Computed values

NaCl-type indium arsenide, substitutional Bi on the In site, substitution level 1/16
functional: DFT (PBEsol)
lattice constant a: 5.663 Å
average distance from the impurity site to the 6 nearest atoms: 2.897 Å
relative change in volume per atom: 0.781 %